Calculations on LuIrSi3 (I4mm) with OFR2 yield a N(E) within ~0.2 eV of E_F of 0.254 states/eV per atom.

Calculations on SnIn (C2/m, no. 12) (lattice fixed to that of AgIn) with r2SCAN-L yield a N(E) within ~0.2 eV of E_F of 0.475 states/eV per atom and an average electron speed at the Fermi level of 14.06 10⁵ m/s.

With LDA (VWN), we obtain for Sn2O (P-3m1, no. 164) a N(E) within ~0.2 eV of E_F of 0.440 states/eV per atom and an average electron speed at the Fermi level of 8.958 10⁵ m/s.

With optB88-vdW, we obtain for Sr2In (I4/mmm) a N(E) within ~0.2 eV of E_F of 0.784 states/eV per atom and an average electron speed at the Fermi level of 4.751 10⁵ m/s.

With MS0, we obtain for Zr2VC3 (I4/mmm, no. 139) (lattice fixed to that of Zr2TiC3) a N(E) within ~0.2 eV of E_F of 0.374 states/eV per atom.

With optB88-vdW, we obtain for Pd5CdP (P4/mmm, no. 123) (lattice fixed to that of Pd5GaP) a N(E) within ~0.2 eV of E_F of 0.353 states/eV per atom.

With LDA (VWN), we obtain for CaZnGe (P63/mmc, no. 194) a N(E) within ~0.2 eV of E_F of 0.208 states/eV per atom.

Calculations on FrPtF6 (R-3m) (+1% biaxial strain in the (0001) plane) with r2SCAN-L yield a N(E) within ~0.2 eV of E_F of 1.593 states/eV per atom, a ΔE vs. the undeformed cell of -0.154 meV/atom and an average in-plane stress (tensile positive) of 0.229 GPa.

With r2SCAN, we obtain for ScTe (P4/nmm, no. 129) a N(E) within ~0.2 eV of E_F of 0.610 states/eV per atom, an average electron speed at the Fermi level of 3.879 10⁵ m/s, a direction-averaged Drude plasma frequency of 3.328 eV, a ħω_p,ab of 3.976 eV, a ħω_p,c of 1.273 eV and a product of resistivity and electron mean free path, averaged over directions of 19.62 10⁻¹⁶ Ω m².

With rMGGAC, we obtain for Ru (R-3m, no. 166) a N(E) within ~0.2 eV of E_F of 0.873 states/eV per atom and an average electron speed at the Fermi level of 5.477 10⁵ m/s.

With AM05, we obtain for Ti4AlC2Se (P-6m2, no. 187) (lattice fixed to that of Ti4GaC2Se) a N(E) within ~0.2 eV of E_F of 0.255 states/eV per atom.

Calculations on V6PtIn (Pm-3) with r2SCAN+D3(BJ) (remark: doubtful: the average over energy may be far from the value at the Fermi level itself, and can even change the other way) yield a N(E) within ~0.2 eV of E_F of 1.223 states/eV per atom.

Calculations on Mo3Rh (Pm-3n, no. 223) with AM05 yield a N(E) within ~0.2 eV of E_F of 1.305 states/eV per atom.

With PBEsol+SOC, we obtain for MnFeNiGa (F-43m, no. 216) (at 5 GPa) a N(E) within ~0.2 eV of E_F of 0.623 states/eV per atom, a highest spin moment of any atom of 2.737 μ_B and a maximum absolute site-resolved orbital moment m_orb of 0.021 μ_B.

Calculations on PdGaIn4 (P4/mmm) with PBEsol (remark: doubtful) yield a N(E) within ~0.2 eV of E_F of 0.318 states/eV per atom.

With vdW-DF3-opt2, we obtain for B1 InAs (ε_biax = -2% in the (001) plane) a N(E) within ~0.2 eV of E_F of 0.565 states/eV per atom, an average electron speed at the Fermi level of 8.406 10⁵ m/s, a ΔE vs. the undeformed cell of 10.92 meV/atom and an average in-plane stress (tensile positive) of -3.739 GPa.